Computed values

formula  system  theory  remark  segregation energy ΔE_seg from a bulk Mo substitutional site (negative if bound) [eV]
Sc at the Σ3 (111)[1-10] symmetric tilt grain boundary of bcc Mo  one solute per 0.69 nm² of GB, occupying the Mo site that is most compressed  DFT-r2SCAN  this method missed its lab check  0.87
Sn at the coincidence interface of Mo(110) with TiN(001)  substituting on the most open Mo site, one solute atom per 0.84 nm², matched at 12:10 surface cells, rotated by 26.2°, TiN strained by -1.9% and -4.1%  DFT-r2SCAN  not checked against measurements; an idealized interface, with no sites tried inside the TiN  -0.17